Task: estimate the rev-vdW-DF2 result for the reaction Hf(NH2)Cp2* → Hf(NH2)(Cp)* + (Cp)* on Hf/N-terminated HfN(100).
Answer: transition-state Hf–C bond length for the bond being broken 2.95 Å, magnitude of the TS imaginary frequency with the slab atoms held fixed 76 cm^-1, Q_ads^TS (Bader, net) -0.80 e and zero-point energy correction to the forward activation energy 0.04 eV